At the MACE-MPA-0+D3(BJ) (machine-learned potential) level, Hf2TiSiC4 (space group P3m1) (remark: doubtful: it relaxed to a cell whose proportions differ from the given one's by over 8%) shows a lowest optical phonon at the zone centre (negative if imaginary) of 60.32 cm⁻¹.
According to GW (G₀W₀@r²SCAN), monoclinic BiIn2SbSe4Te2 (space group Cm) has a calculated smallest direct gap of 0.949 eV.